{"formula": "Cr₇Ni", "sg": "Im3̄m", "xc": "LDA", "average DOS within approximately ±0.2 eV of the Fermi level [states/eV per atom]": 1.125, "largest atomic spin magnetic moment [Bohr magnetons]": 0.000}